Computed values

- aniline adsorbed on Si(100)-(2×1), with one OH and one H on each dimer, and every OH on the same side of the row, molecular adsorbate, areal density 0.85 nm⁻²: HSE06-D3//r2SCAN+rVV10 (remark: not checked against measurements) adsorption energy (negative if bound) -0.84 eV
- AlMe2Cl adsorbed on α-cristobalite SiO2(101) with 4.9 Si-CH3 per nm², molecular adsorbate, areal density 0.61 nm⁻²: ωB97M-V//r2SCAN+rVV10 (remark: not checked against measurements; counts from the monomer, though the vapour can be largely dimers) adsorption energy (negative if bound) -0.53 eV
- SiH2(NHtBu)2 adsorbed on bare α-Al2O3(0001), molecular adsorbate, areal density 0.73 nm⁻²: ωB97M-V//r2SCAN+rVV10 (remark: not checked against measurements; partly dissociated, with a bond stretched by over 18%; a bond of the surface opens) adsorption energy (negative if bound) -3.29 eV
- benzaldehyde adsorbed on Ru(0001), with a full layer of H in fcc hollows, coverage 0.99 per nm², intact: vdW-DF2 (remark: not checked against measurements) adsorption energy (negative if bound) -0.55 eV
- CH3OH adsorbed on F-precovered Mo(110) with 10.7 F atoms per nm², slab cell with a surface area of 1.12 nm²: optB88-vdW//rev-vdW-DF2 (remark: the same calculation in rev-vdW-DF2 missed its lab check on clean surfaces; the layer rearranges into a lower form than its reference) adsorption energy (negative if bound) -1.09 eV, change in adsorption energy from the clean surface (positive if weaker) -0.22 eV
- SiH3(NMe2) adsorbed on hydroxylated monoclinic HfO2(001), with 7.6 bridging OH per nm², molecular adsorbate, areal density 0.95 nm⁻²: RPBE-D3//r2SCAN+rVV10 (remark: not checked against measurements; partly dissociated, with a bond stretched by over 18%) adsorption energy (negative if bound) -0.55 eV